DFT results

formula & case & theory & remark & anharmonic frequency (Morse estimate) [cm^-1] \\
\hline
OH-terminated α-cristobalite SiO2(101) with 4.9 single Si-OH groups per nm² & band of the O-H stretch of hydrogen-bonded OH bonded to Hf and Si (one mode per cell) at the reacting site before the step O-HfCl3* + O → O-HfOCl2* + Cl (earlier: HfCl4 binds at O-H and loses Cl as HCl), cell area 1.6 nm² & r2SCAN+rVV10 & such values missed their lab check in r2SCAN+rVV10; rough for a hydrogen-bonded group & 3326 \\